{"compound": "gas-phase EI fragmentation LaCl2(NCO) + e⁻ → [LaCl(NCO)]⁺ + Cl + 2e⁻", "method": "PBE0-D3(BJ)//ωB97X-D3(BJ)", "remark": "not checked against measurements", "reaction threshold energy from thermochemistry at 0 K [eV]": 11.05}
{"compound": "gas-phase ion-pair formation e⁻ + GaMe3(PH3) → GaMe3⁻ + PH3⁺ + e⁻", "method": "B2GP-PLYP-D3(BJ)//ωB97X-D3(BJ)", "remark": "not checked against measurements", "reaction threshold energy from thermochemistry at 0 K [eV]": 10.21}
{"compound": "gas-phase dissociative ionization e⁻ + GeHEt → GeH + C2H5⁺ + 2 e⁻", "method": "CCSD(T)//ωB97X-D3(BJ)", "remark": "not checked against measurements", "reaction threshold energy from thermochemistry at 0 K [eV]": 10.63}
{"compound": "dissociative attachment process e + CFBr2 → Br + CFBr⁻ in the gas phase", "method": "B2GP-PLYP-D3(BJ)//ωB97X-D3(BJ)", "remark": "not checked against measurements", "reaction threshold energy from thermochemistry at 0 K [eV]": 0.61}
{"compound": "gas-phase ion-pair dissociation e⁻ + GeCl2(OH) → GeCl(OH)⁺ + Cl⁻ + e⁻", "method": "PBE0-D3(BJ)//ωB97X-D3(BJ)", "remark": "not checked against measurements", "reaction threshold energy from thermochemistry at 0 K [eV]": 8.29}
{"compound": "dissociative attachment process e + SiH3(SH) → H + SiH2(SH)⁻ in the gas phase", "method": "B2GP-PLYP-D3(BJ)//ωB97X-D3(BJ)", "remark": "not checked against measurements", "reaction threshold energy from thermochemistry at 0 K [eV]": 2.12}
{"compound": "gas-phase ion-pair dissociation e⁻ + BiI3 → BiI2⁺ + I⁻ + e⁻", "method": "PBE0-D3(BJ)//ωB97X-D3(BJ)", "remark": "not checked against measurements", "reaction threshold energy from thermochemistry at 0 K [eV]": 6.71}
{"compound": "the gas-phase dissociative ionization e⁻ + Mo(CO)5(PH3) → Mo(CO)4(PH3) + CO⁺ + 2 e⁻", "method": "r²SCAN-D4//ωB97X-D3(BJ)", "remark": "not checked against measurements", "reaction threshold energy from thermochemistry at 0 K [eV]": 15.61}
{"compound": "dissociative ionization of gaseous Ga(OH2) by electron impact yielding Ga⁺ + H2O + 2 e⁻", "method": "B2GP-PLYP-D3(BJ)//ωB97X-D3(BJ)", "remark": "not checked against measurements", "reaction threshold energy from thermochemistry at 0 K [eV]": 6.14}
{"compound": "gas-phase reaction e + IrCl3Br → IrCl2Br + Cl⁺ + 2e", "method": "ωB97M-V//ωB97X-D3(BJ)", "remark": "not checked against measurements; a ground state's spin is unsure", "reaction threshold energy from thermochemistry at 0 K [eV]": 15.04}
{"compound": "gas-phase ion-pair dissociation e⁻ + GeH2FCl → GeH2Cl⁺ + F⁻ + e⁻", "method": "CCSD(T)//ωB97X-D3(BJ)", "remark": "not checked against measurements", "reaction threshold energy from thermochemistry at 0 K [eV]": 10.07}
{"compound": "gas-phase dissociative electron attachment e⁻ + InH2(SMe) → InH2 + SMe⁻", "method": "PBE0-D3(BJ)//ωB97X-D3(BJ)", "remark": "not checked against measurements", "reaction threshold energy from thermochemistry at 0 K [eV]": 1.35}